Relaxed structures from a DFT study of Ga on Hf's site near the interface of amorphous HfO2 on amorphous InGa3Zn2O8

They can include metastable forms and reference structures, such as a clean host or a free molecule. Learned potentials proposed many of the starting structures, and made any amorphous part.

A periodic cell (Ga61Hf79In20O320Zn40, charge -1), relaxed in HSE06:
520
Lattice="11 11 0 -11 11 0 0 0 25.96" pbc="T T T"
O -4.737 8.414 0.007
O 6.292 8.367 0.018
Ga 0.863 4.829 0.159
Ga 0.879 15.871 0.161
O 0.631 1.333 0.401
O 0.643 12.345 0.376
Ga 1.801 9.344 0.559
Ga -9.194 9.382 0.567
O 4.519 5.746 0.736
O -6.69 10.994 0.663
O 4.284 10.982 0.665
O 4.497 16.762 0.734
O 0.494 8.074 0.846
O 0.499 19.102 0.826
O -0.723 5.829 0.926
O -7.564 8.469 0.912
O 3.442 8.455 0.904
O -0.721 16.869 0.929
Zn -6.23 12.893 1.002
Zn 4.759 12.891 0.982
In -1.251 2.436 1.101
In -1.246 13.446 1.103
O -3.273 9.955 1.299
O 7.701 9.968 1.305
O 1.825 5.501 1.644
O -3.822 5.85 1.691
Zn -3.698 11.844 1.696
Zn 7.287 11.856 1.704
O 1.822 16.519 1.66
O -3.815 16.858 1.726
Zn -3.922 7.967 1.763
Zn 7.068 7.969 1.805
In -1.208 9.802 1.822
In 9.767 9.805 1.848
O 1.044 10.368 1.942
O -9.978 10.373 1.962
Ga -6.498 9.777 2.088
Ga 4.492 9.777 2.101
Ga 1.4 12.288 2.13
O -4.776 13.621 2.147
O 6.214 13.624 2.134
Zn -5.293 15.575 2.099
Zn 5.689 15.586 2.056
Ga -9.605 12.291 2.151
O -7.855 13.026 2.189
O 3.15 13.024 2.181
Ga 0.511 6.758 2.253
O -1.988 7.768 2.349
Ga 0.499 17.779 2.251
O 0.58 3.023 2.399
In 3.464 6.765 2.436
O 0.589 14.02 2.395
O -1.992 18.786 2.374
O -2.098 3.733 2.546
Ga -2.113 5.624 2.527
O -1.644 11.857 2.472
O 9.333 11.861 2.48
In 3.456 17.77 2.453
O -2.089 14.732 2.56
Ga -2.112 16.619 2.565
Zn 2.605 3.844 2.694
Zn 2.608 14.843 2.687
O -5.786 8.079 2.856
O 5.212 8.082 2.865
O -5.223 11.05 2.975
O 5.763 11.058 2.991
O 1.719 7.841 3.136
O 1.706 18.858 3.133
O 4.207 4.919 3.365
O 4.219 15.905 3.36
O -0.415 5.794 3.538
O -7.664 10.171 3.467
O 3.333 10.165 3.479
O -0.404 16.788 3.537
Zn -3.442 13.872 3.63
Zn 7.537 13.899 3.609
Ga -9.495 9.66 3.731
Ga 1.5 9.652 3.726
Zn -6.953 12.008 3.71
Zn 4.028 12.011 3.711
Ga 0.136 4.066 3.886
Ga 0.15 15.062 3.885
O -0.713 9.638 3.968
O -0.735 20.646 3.992
O -9.844 11.754 4.091
O 1.165 11.753 4.077
O -2.824 6.047 4.297
O -2.798 17.045 4.34
In -1.959 7.956 4.489
Ga -4.249 10.665 4.464
Ga 6.726 10.658 4.483
In -0.92 11.79 4.506
In 10.069 11.787 4.516
In -1.979 18.968 4.521
O 1.871 4.291 4.552
O 1.887 15.261 4.557
Ga -5.551 7.891 4.699
Ga 5.42 7.875 4.722
O -3.906 8.898 4.675
O 7.068 8.892 4.689
O 3.479 6.92 4.879
O -2.986 11.994 4.931
O 3.446 17.882 4.868
O -0.774 2.96 5.038
O 8.013 11.955 4.965
O -0.753 13.959 5.04
Ga 3.431 5.074 5.145
O -4.425 14.605 5.062
O 6.597 14.57 5.097
Ga 3.448 16.043 5.147
O -7.339 12.972 5.269
O 3.671 12.967 5.283
Ga -3.798 5.2 5.557
O 1.583 9.301 5.577
Ga -3.779 16.192 5.604
O 1.588 20.291 5.576
O -5.112 6.455 5.712
O 5.909 6.454 5.738
O -5.149 11.259 5.944
O 5.852 11.247 5.989
In -9.115 12.276 6.026
In 1.877 12.275 6.02
Ga 2.742 8.039 6.12
Zn -5.958 13.937 6.147
Ga 2.742 19.017 6.101
Zn 5.064 13.897 6.174
O -6.452 8.701 6.289
O 4.549 8.709 6.341
O -1.287 7.906 6.446
O -1.293 18.909 6.476
O -0.211 0.328 6.573
O -0.208 11.349 6.566
Zn -0.013 9.341 6.689
Zn 0.004 20.322 6.7
Ga -0.588 3.404 6.806
O 4.032 4.555 6.813
Ga -3.566 12.148 6.764
Ga 7.434 12.103 6.785
Ga -0.582 14.409 6.811
O 4.069 15.532 6.824
Ga -6.289 10.388 7.053
Ga 4.717 10.391 7.123
O 1.018 2.652 7.321
O -3.079 5.193 7.277
O -0.491 5.153 7.272
O 1.034 13.662 7.333
O -3.051 16.154 7.324
O -0.457 16.163 7.255
Zn 5.618 7.245 7.426
Zn -5.354 7.266 7.405
O -7.997 11.011 7.374
O 3.004 11.027 7.381
O -4.726 13.355 7.53
O -1.931 2.327 7.595
Ga -1.907 6.626 7.614
O 6.306 13.324 7.592
O -1.936 13.352 7.577
Ga -1.891 17.596 7.625
O 2.015 7.434 7.688
O -2.701 10.763 7.727
O 2.033 18.445 7.695
O 8.291 10.767 7.809
O 7.378 7.645 8.234
O -3.613 7.664 8.223
Ga 9.904 11.645 8.218
Ga -1.132 11.684 8.208
Zn 0.917 16.916 8.245
Zn 0.896 5.901 8.255
O -5.253 10.349 8.544
O 5.761 10.403 8.617
In -3.334 3.621 8.698
Ga 4.181 4.684 8.742
O 0.393 9.808 8.655
Ga 4.211 15.689 8.748
O 0.399 20.816 8.673
Ga -3.568 9.446 8.826
In -3.365 14.575 8.816
O -6.47 6.694 8.874
O 4.503 6.685 8.895
Ga 7.427 9.413 8.856
Ga -8.816 10.381 8.906
Ga 2.178 10.352 8.889
Zn 1.721 2.695 9.04
Zn 1.791 13.643 9.026
Zn -5.498 12.449 9.114
O -7.284 13.898 9.121
O -0.829 6.9 9.202
Zn 5.449 12.568 9.218
O 3.771 13.905 9.177
O -0.81 17.882 9.214
Ga 2.812 7.41 9.428
Ga 2.834 18.419 9.43
O -5.043 15.668 9.482
O 5.99 15.672 9.544
O 2.322 5.487 9.58
O -7.585 9.2 9.598
O 3.44 9.192 9.551
O 2.375 16.486 9.565
O -3.744 12.813 9.845
Ga -0.315 8.688 9.988
O -9.067 11.814 9.982
O 1.946 11.778 9.981
O -1.06 12.025 10.042
Ga -0.285 19.703 10.027
O -2.084 9.343 10.09
O 8.932 9.308 10.124
O 9.905 11.982 10.054
O 7.156 13.085 10.131
In 6.329 6.629 10.153
In -4.692 6.671 10.182
O -2.17 4.184 10.449
O 6.411 8.831 10.477
O -4.598 8.86 10.48
O 1.319 7.865 10.584
O -2.173 15.154 10.559
O 1.315 18.809 10.607
Ga -1.473 5.88 10.68
Ga -6.166 9.881 10.682
Ga 4.844 9.889 10.658
O -6.181 11.692 10.714
Ga -1.437 16.856 10.683
O 1.051 3.203 10.758
O 4.789 11.709 10.784
O 1.201 14.166 10.792
Ga -2.705 11.985 11.012
Ga 8.302 11.957 11.016
Zn 0.473 11.373 11.118
In -7.621 13.053 11.134
O -2.872 6.891 11.159
Zn -10.5 11.484 11.192
In 3.279 13.015 11.244
O -2.857 17.836 11.177
Ga 1.867 15.894 11.344
Ga 1.804 4.859 11.391
Zn 7.289 14.507 11.622
O 3.487 4.064 11.669
O -0.059 5.378 11.707
Ga -3.065 8.849 11.669
Ga 7.932 8.816 11.671
O -0.01 16.284 11.675
O 0.006 9.572 11.838
O 3.488 15.029 11.773
O 0.073 20.598 11.847
O 5.209 6.594 11.89
O -5.927 6.668 11.863
In -0.612 14.072 12.013
In -0.676 3.141 12.101
O -3.247 10.708 12.228
O 7.681 10.708 12.205
O 4.481 9.314 12.35
O -6.514 9.393 12.399
Zn -3.243 14.992 12.388
Ga 4.755 4.999 12.527
Ga 1.103 8.072 12.481
O -2.609 13.1 12.511
O 8.418 13.106 12.512
Ga 4.736 16.054 12.542
Ga 1.098 19.006 12.506
O 2.062 6.38 12.802
O 0.024 12.22 12.808
O 2.059 17.277 12.802
O 0.094 1.304 12.915
O -8.093 12.064 12.884
O 2.869 11.966 12.971
O 6.221 15.11 13.02
O -4.957 14.852 13.101
Zn 5.691 8.027 13.174
Zn -5.334 8.074 13.175
O 1.254 3.793 13.339
O -0.43 7.456 13.441
O -3.427 8.254 13.354
O 7.591 8.261 13.355
O -0.434 18.366 13.417
Zn -0.712 10.419 13.458
Zn 10.348 10.427 13.451
O 0.985 14.564 13.529
Zn 3.485 10.205 13.626
Zn -7.617 10.273 13.59
O -1.707 15.419 13.579
O -1.315 4.236 13.82
Hf 0.223 5.572 13.879
Hf 0.124 16.434 13.862
O 2.075 8.668 14.04
O 2.109 19.603 14.024
Hf 1.764 2.081 14.119
Hf 7.425 11.826 14.104
Hf -3.565 11.903 14.082
Hf 1.56 12.775 14.224
O 4.204 5.301 14.307
O 4.257 16.231 14.374
Zn -2.075 7.528 14.515
Zn -2.095 18.451 14.509
Hf 3.147 6.975 14.675
O 8.87 10.683 14.745
Hf 3.128 17.906 14.688
O -2.117 10.767 14.778
O 5.771 13.045 14.771
O 4.886 7.996 14.942
O -5.271 12.869 14.898
O -6.079 7.862 14.957
O 0.475 10.787 15.013
Hf 5.669 15.02 15.099
O 0.35 21.534 15.095
O -4.821 10.475 15.232
Hf -5.694 14.835 15.165
O 6.087 10.626 15.258
O 8.566 13.139 15.337
O -2.458 13.272 15.279
O 1.586 16.696 15.295
O 1.634 5.747 15.354
O -7.915 10.771 15.435
O -7.835 13.855 15.442
O 3.218 10.666 15.502
O 3.09 13.499 15.525
O -3.726 5.057 15.649
O -0.933 5.951 15.644
Ga -2.313 15.229 15.57
O -4.049 15.985 15.556
O -1.031 16.73 15.592
O 0.675 1.946 15.815
Hf -1.9 4.114 15.811
O 0.576 13.007 15.97
Hf 10 11.798 16.098
Hf -1.101 11.954 16.139
Hf 4.602 11.981 16.129
O -3.068 18.851 16.128
O -2.957 7.899 16.172
Hf 1.529 9.478 16.157
Hf 1.533 20.402 16.173
Hf -6.242 11.588 16.265
Hf -4.799 8.737 16.366
Hf 6.153 8.846 16.406
O 2.695 7.722 16.582
O 2.707 18.672 16.573
O -0.062 18.998 16.697
O -0.011 8.122 16.752
O -0.027 4.024 16.984
Hf 0.587 17.058 17.014
Hf 0.658 6.199 17.075
O 5.393 14.945 17.092
O 0.097 15.036 17.131
Hf 1.922 2.981 17.164
Hf 1.888 13.977 17.234
O -5.724 14.964 17.163
O 5.459 7.183 17.522
O -6.207 9.773 17.497
O 10.093 10.335 17.51
O -0.951 10.419 17.521
O -2.546 15.308 17.489
O -5.481 7.186 17.606
O 5.96 12.19 17.628
O -2.538 4.235 17.741
O -4.922 12.176 17.698
Hf -4.202 16.567 17.735
Hf -1.887 19.44 17.72
Hf -1.877 8.523 17.805
O -7.448 12.758 17.821
O -1.401 1.777 17.889
Hf -4.137 5.579 17.856
O 4.92 9.711 17.892
O 7.469 9.662 17.884
O -8.867 10.06 17.91
O 2.139 10.092 17.895
O -1.523 12.833 17.924
O 3.516 12.825 17.929
O 2.164 4.832 17.999
O -3.605 9.611 18.001
O 2.229 15.896 17.989
Hf -7.326 8.096 18.407
Hf 3.678 8.066 18.413
O 1.145 1.821 18.633
O -2.746 6.81 18.702
O 1.059 12.721 18.666
O -2.8 17.825 18.661
Hf -5.695 13.797 18.839
Hf 5.289 13.798 18.835
Hf -1.024 14.67 18.759
Hf -0.888 3.589 18.889
O -0.236 5.704 18.896
O -0.258 16.813 18.889
O 1.661 7.487 18.991
O 1.698 18.583 19.054
Hf 6.401 10.9 19.205
Hf -4.428 11.013 19.328
Hf 10.064 11.353 19.267
Hf -8.288 11.483 19.305
Hf -0.813 11.473 19.264
Hf 2.682 11.455 19.356
O -4.904 15.727 19.429
O 6.133 15.703 19.48
O -0.909 19.444 19.548
O -0.853 8.379 19.577
O 3.858 17.438 19.647
O 3.845 6.428 19.651
O 6.926 13.062 19.815
Hf 1.796 5.601 19.916
O -4.013 13.093 19.859
Hf 1.783 16.661 19.879
O -7.505 9.444 20.015
O -6.304 11.938 19.988
O 4.64 11.911 20.016
O 3.282 9.383 20.09
O 8.339 10.775 20.113
O -2.205 15.539 20.148
O 0.821 10.722 20.211
O -10.201 10.765 20.179
O -2.518 10.806 20.154
O 0.755 3.882 20.343
O -2.091 4.463 20.283
O 0.731 14.944 20.266
O -1.076 2.024 20.444
Hf -1.525 6.45 20.448
O -6.826 14.419 20.427
O 4.2 14.429 20.446
Hf -1.573 17.478 20.401
Hf 0.973 8.726 20.53
O -1.134 13.12 20.478
Hf 0.886 19.754 20.524
O 6.132 9.721 20.934
O -4.763 9.777 20.965
Hf 4.757 5.302 21.144
O -8.578 12.534 21.146
O 2.362 12.609 21.152
Hf 4.725 16.329 21.176
O 0.42 6.739 21.276
O -2.9 7.661 21.343
Hf -3.318 14.281 21.314
Hf 7.568 14.282 21.272
O 0.375 17.8 21.281
O -2.939 18.674 21.334
Hf 0.618 2.237 21.492
Hf 0.576 13.388 21.498
O 2.683 5.577 21.737
O 2.653 16.609 21.72
Hf -6.563 9.061 21.84
Hf -2.812 9.604 21.83
Hf 8.07 9.616 21.81
Hf 4.37 9.023 21.871
O -0.768 20.484 21.928
O -4.381 4.915 22.005
O -5.689 7.186 21.999
O 5.296 7.16 22.009
O -0.668 9.43 21.969
Hf -6.748 12.998 22.007
Hf 4.2 12.997 22.009
O -4.369 15.892 21.984
O 2.3 8.4 22.146
O 2.311 19.454 22.069
O -1.898 16.632 22.411
O -1.874 5.689 22.507
O 4.218 10.944 22.531
O -6.706 10.962 22.533
O -4.74 13.155 22.518
O 6.208 13.151 22.518
O -2.319 2.778 22.898
O -6.746 14.954 22.896
O 4.213 14.971 22.899
Hf -3.772 17.651 22.928
Hf -3.76 6.681 22.957
O -2.283 13.813 22.985
Hf 1.655 17.797 23.042
O 0.501 3.408 23.113
Hf 1.645 6.73 23.073
O 0.471 14.507 23.132
O 0.437 0.903 23.23
O 0.44 11.955 23.231
O -3.817 8.729 23.465
O 7.18 8.688 23.494
O -2.272 10.729 23.505
O 8.637 10.752 23.492
Hf -0.376 21.157 23.732
Hf -1.303 4.294 23.811
Hf -0.267 10.15 23.763
Hf -1.351 15.407 23.892
O 0.383 8.183 23.992
O -6.737 8.917 24.006
O 4.275 8.912 24.024
O -7.81 12.697 24.015
O 3.168 12.703 24.039
O 0.355 19.238 23.956
O 3.112 6.338 24.411
Hf -3.884 13.215 24.424
Hf 7.097 13.214 24.401
O 3.107 17.367 24.389
O 0.304 5.758 24.486
O -5.213 5.974 24.475
O 5.801 5.958 24.472
O 0.328 16.817 24.49
Hf -7.04 10.852 24.561
Hf 3.919 10.852 24.561
Hf 1.292 2.134 24.67
O -4.885 11.31 24.706
O 6.07 11.313 24.702
Hf 1.262 13.195 24.655
O -2.481 17.547 24.683
Hf 4.146 4.468 24.77
O -2.567 6.716 24.756
Hf 4.142 15.496 24.772
O -2.96 3.964 24.986
O -9.043 10.336 24.988
O 1.912 10.279 24.958
Hf -3.471 9.936 25.131
Hf 7.479 9.936 25.142
O -2.978 14.95 25.069
Hf -0.796 7.342 25.381
Hf 4.635 7.442 25.359
Hf -6.376 7.465 25.359
O -5.581 14.003 25.412
O 5.424 14.022 25.404
Hf -0.791 18.369 25.375
O -0.324 3.469 25.514
O 2.33 3.802 25.455
O -1.357 9.417 25.51
O -0.319 14.516 25.539
O 2.335 14.837 25.462
O -1.422 20.402 25.49
Zn -3.755 5.506 25.784
Zn -3.778 16.515 25.817
O -2.765 12.321 25.904
O 8.21 12.334 25.896
